Simulation summary

| Crystal | System | Functional | Remark | Thermochemical threshold Eth(0 K) [eV] |
|---|---|---|---|---|
| As⁺ + S⁻ ion-pair channel in gas-phase electron–AsS collisions | - | PBE0-D3(BJ)//ωB97X-D3(BJ) | not checked against measurements; an atom's spin-orbit lowering may be too small | 11.75 |
| the gas-phase dissociative ionization e⁻ + SH(OiPr) → S(OiPr) + H⁺ + 2 e⁻ | - | B2GP-PLYP-D3(BJ)//ωB97X-D3(BJ) | not checked against measurements | 16.67 |
| gas-phase dissociative ionization e⁻ + Pd(allyl)(OH) → Pd(OH)⁺ + allyl + 2 e⁻ | - | PBE0-D3(BJ)//ωB97X-D3(BJ) | not checked against measurements | 11.52 |
| gas-phase dissociative ionization e⁻ + SiMe3(SH) → SiMe3⁺ + SH + 2 e⁻ | - | r2SCAN-D4//ωB97X-D3(BJ) | not checked against measurements | 10.17 |
| electron-induced loss of a singly charged fluorine cation from gas-phase LuF₃ leaving neutral LuF₂ and 2 free electrons | - | B2GP-PLYP-D3(BJ)//ωB97X-D3(BJ) | not checked against measurements | 23.78 |
| gas-phase ion-pair formation e⁻ + Ge2H4 → GeH2⁺ (as loosely held pieces) + GeH2⁻ + e⁻ | parent molecule: digermene | PBE0-D3(BJ)//ωB97X-D3(BJ) | not checked against measurements | 9.59 |
| gas-phase dissociative electron attachment e⁻ + VO(OiPr)2 → V(OiPr)2⁻ + O | - | ωB97M-V//ωB97X-D3(BJ) | not checked against measurements | 5.35 |
| gas-phase dissociative ionization e⁻ + AlH(NHtBu) → AlH + NHtBu⁺ (rearranged) + 2 e⁻ | - | PBE0-D3(BJ)//ωB97X-D3(BJ) | not checked against measurements | 7.80 |
| gas-phase ion-pair formation e⁻ + InMe(NH2) → InMe⁺ + NH2⁻ + e⁻ | - | r2SCAN-D4//ωB97X-D3(BJ) | not checked against measurements | 8.39 |
| gas-phase electron-impact dissociative ionization e + SiH₂(SH) → SiH₂⁺ + SH + 2e | - | CCSD(T)//ωB97X-D3(BJ) | not checked against measurements | 11.90 |
| reaction TaCl₃(NH₂)(g) + e⁻ → TaCl₃⁻(g) + NH₂(g) | - | r2SCAN-D4//ωB97X-D3(BJ) | not checked against measurements; a ground state's spin is unsure | 2.70 |
| reaction LaOCl(g) + e⁻ → LaO⁺(g) + Cl⁻(g) + e⁻ | - | PBE0-D3(BJ)//ωB97X-D3(BJ) | not checked against measurements | 6.64 |